Simulation summary

- ordered Ta0.5Nb0.5Mo4 (space group Cmmm, No. 65), (001) biaxial strain, ε = -1%: PBEsol N(E) within ~0.2 eV of EF 0.480 states/eV per atom, energy relative to the unstrained structure 3.940 meV per atom, average in-plane stress (tensile positive) -4.198 GPa
- ZrRuCoGa (space group F-43m, No. 216): PBEsol N(E) within ~0.2 eV of EF 0.147 states/eV per atom, Hill-averaged shear modulus GH 89.41 GPa, E_Hill 233.5 GPa, C11 315.8 GPa, C12 142.6 GPa, C44 91.34 GPa
- ordered Sr1.5Ca0.5Ga (space group P4/mmm, No. 123): r2SCAN+D4 N(E) within ~0.2 eV of EF 0.682 states/eV per atom
- Ni3S (space group Cmcm, No. 63), (001) biaxial strain, ε = +4.5%: OFR2 N(E) within ~0.2 eV of EF 1.174 states/eV per atom
- YIr2Zn (space group R3m, No. 160): HSE06 N(E) within ~0.2 eV of EF 0.381 states/eV per atom, average Fermi velocity 5.733 10⁵ m/s
- Mn2FeSi (space group P4/mmm), on the lattice of Mn2FeZn: LDA N(E) within ~0.2 eV of EF 1.179 states/eV per atom, average Fermi velocity 2.372 10⁵ m/s, near-EF spin polarization -19.48 %, maximum spin magnetic moment on a single atom 2.051 μ_B
- IrPd3In4 (space group P4/mmm, No. 123): HSE06 N(E) within ~0.2 eV of EF 0.218 states/eV per atom
- AuPd5As (space group P4/mmm, No. 123): LDA+SOC N(E) within ~0.2 eV of EF 0.499 states/eV per atom